GGA-PBEsol gives the (110) face of Co-Pd-Ni compound CoPd$_2$Ni$_2$ (I4mm, No. 107) (5.6 Å film) a surface energy of 2.2 J/m². PET-MAD-S 1.6 (machine-learned potential) gives the (100) face of Nb-Mo compound NbMo$_2$ (Fmmm, No. 69) (8.0 Å film) a surface energy of 3.1 J/m². r²SCAN gives a ZrGeO$_4$(100) slab (I$\bar{4}$m2, No. 119) (7.7 Å film) (remark: doubtful: it includes the strain energy of another functional's geometry) a surface energy of 1.0 J/m². GGA-PBE gives a fcc Cu(001) slab (5.3 Å film) (remark: doubtful: it includes the strain energy of another functional's geometry) a surface energy of 1.5 J/m². Measurements on Cu (Fm-3m) find a mean surface energy of 1.73 J/m² (at high temperature, in vacuum or inert gas, zero creep). GGA-PBEsol predicts that a C54 TiSi$_2$(010) slab (Fddd, No. 70) (10.2 Å film) has a surface energy of 2.2 J/m². GGA-PBEsol predicts that the (100) surface of InGaSb2 (Pmn21) (6.7 Å film) has a surface energy of 0.4 J/m². PET-OMat-S (machine-learned potential) gives the (100) face of indium gallium aluminum antimonide InGaAlSb$_3$ (Imm2, No. 44) (4.4 Å film) a surface energy of 0.4 J/m². GGA-PBE predicts that a wurtzite BeTe(11$\bar{2}$0) slab (16.0 Å film) has a surface energy of 0.4 J/m². r²SCAN predicts that the (100) face of anhydrite (CaSO$_4$) (3.5 Å film) has a surface energy of 0.4 J/m². PET-OMAD-S (machine-learned potential) gives a FeB-type HfSi(001) slab (Pnma, No. 62) (10.5 Å film) a surface energy of 2.3 J/m². MACE-MPA-0 (machine-learned potential) gives the (010) face of iron nickel boride FeNiB (Ima2, No. 46) (7.5 Å film) a surface energy of 3.0 J/m². GGA-PBE predicts that the (010) face of titanium silicide TiSi (Cmmm, No. 65) (10.3 Å film) (remark: doubtful: it includes the strain energy of another functional's geometry) has a surface energy of 1.1 J/m². PET-OMAD-S (machine-learned potential) predicts that the (100) face of Na-Sn compound Na$_3$Sn (I4/mmm, No. 139) (9.6 Å film) has a surface energy of 0.3 J/m². GGA-PBE predicts that the (10$\bar{1}$0) face of silver chloride AgCl (P6$_3$mc, No. 186) (10.9 Å film) (remark: doubtful: it includes the strain energy of another functional's geometry) has a surface energy of 0.1 J/m². r²SCAN predicts that a Nb$_5$CN$_4$(001) slab (I4/m, No. 87) (8.8 Å film) (remark: doubtful: it includes the strain energy of another functional's geometry) has a surface energy of 1.2 J/m². optB86b-vdW predicts that the (010) face of cesium oxide CsO (Immm, No. 71) (12.7 Å film) (remark: doubtful: it includes the strain energy of another functional's geometry) has a surface energy of 0.3 J/m². GGA-PBEsol gives a NiLiSSe(11$\bar{2}$0) slab (P3m1, No. 156) (3.5 Å film) a surface energy of 0.5 J/m². MACE-MPA-0 (machine-learned potential) predicts that the (001) face of zinc tin oxide ZnSnO$_3$ (C2/m, No. 12) (15.3 Å film) has a surface energy of 0.8 J/m². r²SCAN predicts that the (10-10) surface of YAuSn (P63mc) (12.2 Å film) (remark: doubtful: it includes the strain energy of another functional's geometry) has a surface energy of 1.4 J/m². PET-OMat-S (machine-learned potential) gives the (11$\bar{2}$0) face of hafnium niobium carbide Hf$_3$NbC$_4$ (R$\bar{3}$m, No. 166) (6.5 Å film) a surface energy of 3.2 J/m². r²SCAN gives an Al$_3$Ga$_2$PSb$_4$(11$\bar{2}$0) slab (R3m, No. 160) (4.2 Å film) a surface energy of 0.5 J/m². PET-OMat-S (machine-learned potential) predicts that the (001) face of Mn-Ga compound MnGa (P2$_1$3, No. 198) (9.4 Å film) has a surface energy of 1.2 J/m². PBEsol+U predicts that a ZnHg$_2$SSe$_2$(010) slab (Cm, No. 8) (8.5 Å film) (remark: doubtful: it includes the strain energy of another functional's geometry) has a surface energy of 0.3 J/m². revPBE gives a hexagonal Pd$_2$Si(10$\bar{1}$0) slab (5.6 Å film) (remark: doubtful: it includes the strain energy of another functional's geometry) a surface energy of 1.4 J/m².